Simulation summary

Crystal, System, Theory, Remark, Result
bare Ru(0001) slab, "reaction HfCp(NMe2)3 → Hf(C5H5)(NMe2)2* + NMe2* (HfCp(NMe2)3 = (cyclopentadienyl)tris(dimethylamido)hafnium) at a full inhibitor layer of methanethiol (bound by MeSH → CH3S* + ½ H2; 6.3 per nm²), surface cell area 1.57 nm²", rev-vdW-DF2//r²SCAN+rVV10, "not checked against measurements; from a constrained structure, not a true saddle", "ΔE_TS (vs. separated reactants) 3.52 eV; activation barrier relative to the adsorbed state 4.07 eV; shift of the transition-state energy by the inhibitor, inhibited less uninhibited surface, each at its best site 5.30 eV"
amorphous SiO2 surface bearing 4.1 OH groups per nm², "reaction O-H* + Hf(NEtMe)4 → O-Hf(NEtMe)3* + HNEtMe (Hf(NEtMe)4 = tetrakis(ethylmethylamido)hafnium) at a full inhibitor layer of butylphosphonic acid (bound by BuPO3H2 + OH* → PC4H10O3* + H2O; 3.4 per nm²), less one molecule per cell,, surface cell area 1.45 nm²", optB88-vdW//r²SCAN+rVV10, not checked against measurements; an unconfirmed saddle; one patch of a glass that a learned potential made; the slab has a lower form, ΔE_TS (vs. separated reactants) -1.29 eV; activation barrier relative to the adsorbed state 0.82 eV
a-Si3N4 with 4.3 NH2/nm² and 4.3 NH/nm², "reaction N-H* + MoO2Cl2 → N-MoO2Cl* + HCl at a full inhibitor layer of hexafluoroacetylacetone (enol) (bound by Hhfac + NH2* → C5HO2F6* + NH3; 1.7 per nm²), less one molecule per cell,, surface cell area 1.16 nm²", rev-vdW-DF2//r²SCAN+rVV10, "not checked against measurements; from a constrained structure, not a true saddle; its edge-sharing tetrahedra may be unusually reactive; one patch of a glass that a learned potential made; the slab has a lower form", ΔE_TS (vs. separated reactants) 0.06 eV; activation barrier relative to the adsorbed state 1.04 eV